DFT-r2SCAN predicts that Cu<sub>4</sub>O<sub>9</sub>P<sub>2</sub> (Pnma, orthorhombic) has an electron density of states mass of 3.7 m_e, an effective density of conduction states at 300 K of 1.8e+20 per cm³, a distance to the next conduction band of its spin of 0.05 eV, a distance to the conduction bottom of the other spin of 0.00 eV, a hole mass of 9.7 m_e and a hole density of states mass of 9.3 m_e.

r2SCAN+rVV10 gives CaAgCl4 (I41md) an electron density of states mass of 9.1 m_e, an effective density of conduction states at 300 K of 6.9e+20 per cm³, a distance to the next conduction band of its spin of 0.00 eV, a distance to the conduction bottom of the other spin of 4.08 eV, a hole mass of 2.7 m_e and a hole density of states mass of 5.0 m_e.

r2SCAN+U gives SnMnMg<sub>30</sub>O<sub>32</sub> (P4/mmm, tetragonal) an electron density of states mass of 0.60 m_e, an effective density of conduction states at 300 K of 1.2e+19 per cm³, a distance to the next conduction band of its spin of 0.60 eV, a hole mass of 2.2 m_e, a hole density of states mass of 5.2 m_e and an effective density of valence states at 300 K of 3e+20 per cm³.

r2SCAN+rVV10 gives Sr<sub>6</sub>N<sub>2</sub>Po<sub>3</sub> (I4/mmm, tetragonal) an electron density of states mass of 0.27 m_e, an effective density of conduction states at 300 K of 3.6e+18 per cm³, a distance to the next conduction band of 0.27 eV, a hole mass of 1.1 m_e, a hole density of states mass of 4.1 m_e and an effective density of valence states at 300 K of 2.1e+20 per cm³.

r2SCAN+rVV10 gives Ba2ThS6 (P4_2/nmc) an electron density of states mass of 2.8 m_e, an effective density of conduction states at 300 K of 1.2e+20 per cm³, a distance to the next conduction band of 0.00 eV, a hole mass of 0.98 m_e, a hole density of states mass of 3.5 m_e and an effective density of valence states at 300 K of 1.7e+20 per cm³.

r2SCAN+rVV10 predicts that ordered AlSb<sub>0.5</sub>As<sub>0.5</sub> (I-42d, tetragonal) has an electron density of states mass of 0.80 m_e, an effective density of conduction states at 300 K of 1.8e+19 per cm³, a distance to the next conduction band of 0.00 eV, a hole mass of 0.49 m_e, a hole density of states mass of 0.87 m_e and an effective density of valence states at 300 K of 2e+19 per cm³.

r2SCAN+rVV10 predicts that MnLiCsSe<sub>2</sub> (I-4m2, tetragonal) has an electron density of states mass of 2.9 m_e, an effective density of conduction states at 300 K of 1.2e+20 per cm³, a distance to the next conduction band of its spin of 0.00 eV, a hole mass of 1.1 m_e, a hole density of states mass of 1.1 m_e and an effective density of valence states at 300 K of 2.8e+19 per cm³.

DFT-r2SCAN predicts that KSr4Sb3O12 (Im-3m) has an electron density of states mass of 0.41 m_e, an effective density of conduction states at 300 K of 6.5e+18 per cm³, a distance to the next conduction band of 2.52 eV, a hole mass of 2.2 m_e, a hole density of states mass of 6.3 m_e and an effective density of valence states at 300 K of 4e+20 per cm³.

r2SCAN+U gives CrV3Sb2(PO4)6 (P1) an electron density of states mass of 9.6 m_e, an effective density of conduction states at 300 K of 7.5e+20 per cm³, a distance to the next conduction band of its spin of 0.24 eV, a distance to the conduction bottom of the other spin of 0.20 eV, a hole mass of 15 m_e and a hole density of states mass of 6.4 m_e.

r2SCAN+rVV10 predicts that CeTe<sub>4</sub>Br<sub>6</sub> (C2/m, monoclinic) has an electron density of states mass of 13 m_e, an effective density of conduction states at 300 K of 1.2e+21 per cm³, a distance to the next conduction band of 0.00 eV, a hole mass of 1.4 m_e, a hole density of states mass of 2.3 m_e and an effective density of valence states at 300 K of 8.6e+19 per cm³.

r2SCAN+rVV10 predicts that Ba3Ti2S7 (Cmmm) has an electron density of states mass of 0.73 m_e, an effective density of conduction states at 300 K of 1.6e+19 per cm³, a distance to the next conduction band of 0.00 eV, a hole mass of 1.8 m_e, a hole density of states mass of 6.8 m_e and an effective density of valence states at 300 K of 4.5e+20 per cm³.

DFT-r2SCAN gives VFeNaS<sub>3</sub> (P2<sub>1</sub>/m, monoclinic) an electron density of states mass of 7.5 m_e, an effective density of conduction states at 300 K of 5.1e+20 per cm³, a distance to the next conduction band of its spin of 0.01 eV, a hole mass of 2.3 m_e, a hole density of states mass of 3.7 m_e and an effective density of valence states at 300 K of 1.8e+20 per cm³.

DFT-r2SCAN gives RhF<sub>3</sub> (Cmc2<sub>1</sub>, orthorhombic) an electron density of states mass of 3.0 m_e, an effective density of conduction states at 300 K of 1.3e+20 per cm³, a distance to the next conduction band of 0.00 eV, a hole mass of 4.7 m_e, a hole density of states mass of 7.1 m_e and an effective density of valence states at 300 K of 4.8e+20 per cm³.

DFT-r2SCAN gives MgB<sub>2</sub>O<sub>4</sub> (C2/c, monoclinic) an electron density of states mass of 0.58 m_e, an effective density of conduction states at 300 K of 1.1e+19 per cm³, a distance to the next conduction band of 0.90 eV, a hole mass of 3.8 m_e, a hole density of states mass of 10 m_e and an effective density of valence states at 300 K of 8.1e+20 per cm³.

DFT-r2SCAN predicts that Mg4SnN4 (P-1) has an electron density of states mass of 0.19 m_e, an effective density of conduction states at 300 K of 2e+18 per cm³, a distance to the next conduction band of 1.83 eV, a hole mass of 1.1 m_e, a hole density of states mass of 1.8 m_e and an effective density of valence states at 300 K of 6.1e+19 per cm³.

DFT-r2SCAN gives WZrCu<sub>6</sub>S<sub>8</sub> (F-43m, cubic) an electron density of states mass of 4.9 m_e, an effective density of conduction states at 300 K of 2.7e+20 per cm³, a distance to the next conduction band of 0.22 eV, a hole mass of 0.98 m_e, a hole density of states mass of 2.2 m_e and an effective density of valence states at 300 K of 8.2e+19 per cm³.